| compound | case | method | remark | result |
|---|---|---|---|---|
| Ta_3/WC(0001)-W (clean surface, W-terminated) | lowest form found, unreacted with the surface | DFT (PBEsol) | the same calculation in r2SCAN+rVV10 missed its lab check | E<sub>b</sub>/n relative to isolated adatoms (positive = attractive) 0.68 eV; detachment energy of one atom to an isolated adatom 1.28 eV; formation energy per metal atom (reference: bulk metal) 1.10 eV; E<sub>b</sub> = (E<sub>slab</sub> + n E<sub>atom</sub> − E<sub>cluster</sub>/slab)/n 7.84 eV |
| Ta(110)-supported W2 cluster | lowest form found, unreacted with the surface | DFT (PBEsol) | the same calculation in r2SCAN+rVV10 missed its lab check | E<sub>b</sub>/n relative to isolated adatoms (positive = attractive) 0.28 eV; detachment energy of one atom to an isolated adatom 0.57 eV; formation energy per metal atom (reference: bulk metal) 1.62 eV; E<sub>b</sub> = (E<sub>slab</sub> + n E<sub>atom</sub> − E<sub>cluster</sub>/slab)/n 7.52 eV |
| Al cluster (n = 3) deposited on α-cristobalite SiO<sub>2</sub>(101) with 4.9 Q³ (single) silanols per nm² | lowest form found, unreacted with the surface | rev-vdW-DF2 | the same calculation in r2SCAN+rVV10 missed its lab check; rests on an intact structure that is metastable against reacting with the surface | E<sub>b</sub>/n relative to isolated adatoms (positive = attractive) 0.89 eV; detachment energy of one atom to an isolated adatom 1.74 eV; formation energy per metal atom (reference: bulk metal) 1.76 eV; E<sub>b</sub> = (E<sub>slab</sub> + n E<sub>atom</sub> − E<sub>cluster</sub>/slab)/n 1.59 eV |
| Au_4 cluster on the clean AlN(10-10) surface | lowest form found, unreacted with the surface | r2SCAN+rVV10 | this method missed its lab check; a larger cell may hold a lower, longer shape | E<sub>b</sub>/n relative to isolated adatoms (positive = attractive) 0.72 eV; detachment energy of one atom to an isolated adatom 1.08 eV; formation energy per metal atom (reference: bulk metal) 0.66 eV; E<sub>b</sub> = (E<sub>slab</sub> + n E<sub>atom</sub> − E<sub>cluster</sub>/slab)/n 3.15 eV; binding energy relative to separate adsorbed clusters of 2 and 2 atoms (positive if bound) 0.45 eV |
| Au_4 on O-terminated TiN(111), O filling every site of the next N layer | lowest form found, unreacted with the surface | DFT (PBEsol) | the same calculation in r2SCAN+rVV10 missed its lab check; rests on an intact structure that is metastable against reacting with the surface; an idealized termination | E<sub>b</sub>/n relative to isolated adatoms (positive = attractive) 1.54 eV; detachment energy of one atom to an isolated adatom 1.68 eV; formation energy per metal atom (reference: bulk metal) 1.66 eV; E<sub>b</sub> = (E<sub>slab</sub> + n E<sub>atom</sub> − E<sub>cluster</sub>/slab)/n 2.08 eV; binding energy relative to separate adsorbed clusters of 2 and 2 atoms (positive if bound) 1.44 eV |
| a 5-atom Ru cluster on monolayer WSe2 | lowest form found, unreacted with the surface | rev-vdW-DF2 | the same calculation in r2SCAN+rVV10 missed its lab check | E<sub>b</sub>/n relative to isolated adatoms (positive = attractive) 1.67 eV; detachment energy of one atom to an isolated adatom 2.62 eV; formation energy per metal atom (reference: bulk metal) 2.97 eV; E<sub>b</sub> = (E<sub>slab</sub> + n E<sub>atom</sub> − E<sub>cluster</sub>/slab)/n 4.19 eV |
| 2-atom molybdenum nucleus on the clean α-Al<sub>2</sub>O<sub>3</sub>(0001) surface | lowest form found, unreacted with the surface | r2SCAN+rVV10 | this method missed its lab check; the flat form isn't level | E<sub>b</sub>/n relative to isolated adatoms (positive = attractive) 1.31 eV; detachment energy of one atom to an isolated adatom 2.62 eV; formation energy per metal atom (reference: bulk metal) 3.40 eV; E<sub>b</sub> = (E<sub>slab</sub> + n E<sub>atom</sub> − E<sub>cluster</sub>/slab)/n 2.59 eV |
| Ru(0001)-supported Zn2 cluster | lowest form found, unreacted with the surface | RPBE | the same calculation in r2SCAN+rVV10 missed its lab check | E<sub>b</sub>/n relative to isolated adatoms (positive = attractive) -0.02 eV; detachment energy of one atom to an isolated adatom -0.04 eV; formation energy per metal atom (reference: bulk metal) -0.47 eV; E<sub>b</sub> = (E<sub>slab</sub> + n E<sub>atom</sub> − E<sub>cluster</sub>/slab)/n 1.21 eV |